When Zr substituting for Pa in Pa (space group I4/mmm) (1 in 32) is calculated with DFT-PBEsol, the substitutional energy is 0.24 eV.

We ran DFT-PBEsol on PdHfSi(0 0 1) (space group Pnma, no. 62) (3.8 Å thick film) and found that its work function Φ is 3.66 eV.

When Cd incorporated on the Cu sublattice in TaCr3Cu2S8 (space group P2/m, no. 10) (sublattice concentration 1/4) is calculated with DFT-PBEsol (remark: not the ground state), the substitutional energy is -0.10 eV.

We ran HISS on a neutral Si vacancy defect (site 10 of 12) in Si6C (space group R3m, no. 160) (supercell of 42 atoms) and found that its DOS near E_F (about ±0.4 eV) is 0.138 states/eV per atom.

We ran DFT-PBEsol on Ga incorporated on the Fe sublattice in FeSO4 (iron(II) sulphate) (space group Pnma, no. 62) (sublattice concentration 1/8) and found that its net spin magnetization integrated over the cell is 27 μB and its maximum site-projected spin moment is 3.388 μB.

When Te incorporated on the I sublattice in ZrIBr2 (space group Ama2, no. 40) (sublattice concentration 1/8) is calculated with DFT-r2SCAN (remark: doubtful: it includes the strain energy of another functional's geometry), the substitutional energy is 0.28 eV.

When AlGa3Sc2N6(1 0 0) (space group C2/m, no. 12) (13.6 Å thick film) is calculated with rev-vdW-DF2 (remark: doubtful: it includes the strain energy of another functional's geometry), the specific surface energy is 2.28 J/m^2.

When a two-dimensional (2D) nanosheet of ordered Hf0.5Zr0.5S2 (space group C2/c, no. 15) (2-layer) is calculated with HSE06+D3, the ionization potential (IP) is 7.03 eV.

We ran HISS on Sr5N2S2(0 1 0) (space group C2/m, no. 12) (9.7 Å thick film) and found that its calculated E_g^dir is 1.844 eV.

When D019 Ir3Mo is calculated with mBEEF (remark: doubtful: it includes the strain energy of another functional's geometry), the heat of formation is -0.35 eV atom⁻¹.

When a neutral O vacancy defect (next to 1 Te) in Rb2TeO4 (rubidium tellurate) (space group I4/mmm, no. 139) (35-atom supercell, referenced to the pure elements) is calculated with r2SCAN+rVV10, the E_form is 1.69 eV.

When ZnCuTi4(1 1 0) (space group P4/mmm, no. 123) (8.2 Å thick film) is calculated with DFT-HSE06 (remark: doubtful: it includes the strain energy of another functional's geometry), the specific surface energy is 2.22 J/m^2.